DFT results

Within r²SCAN, YZr2N3 [P-3m1] is found to have a volume of 13 Å3/atom.

CoO8Ta2Zn2 [#15] was studied in r²SCAN, where its volume equals 11 Å3/atom.

Within r²SCAN, NiRh2 [Pnma] is found to have a volume of 13 Å3/atom.

Within r2SCAN+rVV10, GeTe3Tl3 [#2] is found to have a volume of 34 Å3/atom.